We ran AM05 on ordered Ba$_{1.5}$Sr$_{0.5}$MgS$_{2}$Br$_{2}$ (Amm2, orthorhombic) and found that its calculated band gap is 2.42 eV.

We ran TPSS on CsKSnF$_{6}$ (P3m1, trigonal) and found that its formation enthalpy is -2.74 eV atom⁻¹.

When a (001) slab of Ba$_{2}$PbF$_{6}$ (Immm, orthorhombic) (slab thickness = 12.8 Å) is calculated with SOGGA, the specific surface energy is 0.45 J m⁻².

When a sheet of Ge6SnSe8 (R-3) (1 layer) is calculated with HISS, the calculated band gap is 1.40 eV.